Computed values

1. H/Si(001)-(2×1), H-covered everywhere but the reaction site, reaction SiH2Cl2(g) → SiHCl2* + H* (dissociative adsorption; SiHCl2 goes to the Ge atom and H to the Si atom) at the two atoms of one dimer (bare Si and bare Ge), 2.36 nm² slab cell: r2SCAN+rVV10 zero-point vibrational energy (ZPVE) correction to the barrier height, measured from the adsorbed state -0.02 eV, ZPE contribution to the saddle-point energy relative to the separated reactants -0.01 eV, zero-point vibrational contribution to ΔE_ads in the pre-reaction state 0.01 eV, change in zero-point energy from the separated reactants to the product 0.02 eV
2. α-cristobalite SiO2(101) with 4.9 single Si-OH groups per nm², reaction O-Hf(OMe)3* → O-HfH(OMe)2* + H2C=O (β-hydride elimination; following O-H* + Hf(OMe)4 → O-Hf(OMe)3* + MeOH; the grafted Hf is bonded to one O and one OH of the surface), 1.63 nm² slab cell: r2SCAN+rVV10 (remark: the saddle may be that of another motion) ZPE contribution to the activation energy -0.17 eV
3. clean (111) surface of Cu, reaction B2H6 → H* + B2H5* (dissociative adsorption), 0.88 nm² slab cell: r2SCAN+rVV10 zero-point vibrational energy (ZPVE) correction to the barrier height, measured from the adsorbed state -0.12 eV, ZPE contribution to the saddle-point energy relative to the separated reactants -0.13 eV, zero-point vibrational contribution to ΔE_ads in the pre-reaction state -0.01 eV, change in zero-point energy from the separated reactants to the product -0.09 eV
4. Si(100)-(2×1), with one H on each dimer atom, etch step (*Si)2(*SiH)SiH + NH3(g) → (*Si)2SiH(NH2) + *SiH2 (NH3 breaking the Si-Si dimer bond), 1.18 nm² cell: r2SCAN+rVV10 ΔZPE of activation from the adsorbed state 0.03 eV, change in zero-point energy from the separated reactants to the transition state 0.09 eV, change in zero-point energy on adsorption, before reaction 0.06 eV, ΔE_ZPE for the reaction, from isolated reactants to product -0.03 eV
5. clean Ge(001) 2×1, reaction Si2H6(g) → SiH3* + SiH3* (dissociative adsorption; the two halves go to the two atoms of one dimer) at whichever two nearby dimer atoms give the lowest path (bare Ge and bare Ge), 2.56 nm² slab cell: r2SCAN+rVV10 zero-point vibrational energy (ZPVE) correction to the barrier height, measured from the adsorbed state -0.07 eV, ZPE contribution to the saddle-point energy relative to the separated reactants -0.05 eV, zero-point vibrational contribution to ΔE_ads in the pre-reaction state 0.02 eV, change in zero-point energy from the separated reactants to the product 0.04 eV
6. monoclinic HfO2(-111) with hydroxyl coverages of 2.3 OH/nm² (terminal) and 2.3 OH/nm² (bridging), reaction O-Hf(NMe2)3* + H2O → O-Hf(NMe2)2(OH)* + HNMe2 (co-reactant's ligand exchange; following O-H* + Hf(NMe2)4 → O-Hf(NMe2)3* + HNMe2; the grafted Hf is bonded to two O of the surface), 1.31 nm² slab cell: r2SCAN+rVV10 zero-point vibrational energy (ZPVE) correction to the barrier height, measured from the adsorbed state -0.10 eV, ZPE contribution to the saddle-point energy relative to the separated reactants 0.03 eV, zero-point vibrational contribution to ΔE_ads in the pre-reaction state 0.12 eV, change in the reaction energy on including ZPE, for separated reactants going to separated products 0.10 eV
7. Si(001)-(2×1):H with one As atom immediately below the reaction site, which is itself not part of the H coverage, reaction Cl* + H* → HCl(g) (recombinative desorption) at the two atoms of one dimer (Si-Cl and Si-H), 2.36 nm² slab cell: r2SCAN+rVV10 ZPE contribution to the activation energy -0.12 eV
8. (0001) face of beta-Si3N4 carrying 6.0 NH2 and 6.0 NH groups per square nanometer, etch step (*N)2(*NH)Si(OH) + H2O(g) → (*N)2Si(OH)2···*NH2 (H2O adding across the Si-N back bond (to *NH)), periodic slab with a lateral area of 1.50 nm²: r2SCAN+rVV10 ZPE correction to E_a (adsorbed state → TS) -0.04 eV, vibrational zero-point correction to the saddle-point energy relative to the infinitely separated reactants 0.05 eV, vibrational zero-point correction to ΔE_ads of the unreacted molecule 0.08 eV, ΔZPE_rxn (separated reactants → product) 0.16 eV
9. 4H-SiC(0001), with one OH on each top Si atom, etch step (*C)3Si(OH) + HF(g) + H2O(g) → (*C)2SiF(OH) + *CH + H2O(g) (HF breaking the Si-C back bond, with H2O as the proton's relay), 0.98 nm² cell: r2SCAN+rVV10 (remark: on the hexagonally stacked one of this polytype's two terraces) ZPE correction to E_a (adsorbed state → TS) -0.07 eV, vibrational zero-point correction to the saddle-point energy relative to the infinitely separated reactants 0.11 eV, ZPE correction to the coadsorption energy of both molecules before reaction 0.18 eV, ZPVE term in ΔE_r (sep. reactants → sep. products) 0.12 eV
10. GaAs(110) with OH on every surface Ga and H on every surface As, one per atom, reaction O-H* + Hf(NMe2)4 → O-Hf(NMe2)3* + HNMe2 (first ligand exchange), 1.35 nm² slab cell: r2SCAN+rVV10 zero-point vibrational energy (ZPVE) correction to the barrier height, measured from the adsorbed state -0.06 eV, ZPE contribution to the saddle-point energy relative to the separated reactants -0.03 eV, zero-point vibrational contribution to ΔE_ads in the pre-reaction state 0.02 eV, change in the reaction energy on including ZPE, for separated reactants going to separated products 0.04 eV
11. otherwise H-terminated Si0.75Ge0.25(001)-(2×1), coherently strained to Si (−1.0% strain), reaction B2H6(g) → BH3* + BH3(g) (dissociative adsorption) at the two atoms of one dimer (bare Ge and bare Ge), 2.36 nm² slab cell: r2SCAN+rVV10 (remark: one random arrangement of the alloy; the saddle covers only part of the step) zero-point vibrational energy (ZPVE) correction to the barrier height, measured from the adsorbed state -0.08 eV, ZPE contribution to the saddle-point energy relative to the separated reactants -0.05 eV
12. H/Si(001)-(2×1), H-covered everywhere but the reaction site, reaction SiHCl3(g) → SiHCl2* + Cl* (dissociative adsorption; SiHCl2 goes to the Si atom and Cl to the Ga atom) at the two atoms of one dimer (bare Si and bare Ga), 2.36 nm² slab cell: r2SCAN+rVV10 zero-point vibrational energy (ZPVE) correction to the barrier height, measured from the adsorbed state -0.02 eV, ZPE contribution to the saddle-point energy relative to the separated reactants -0.01 eV, zero-point vibrational contribution to ΔE_ads in the pre-reaction state 0.01 eV, change in zero-point energy from the separated reactants to the product -0.01 eV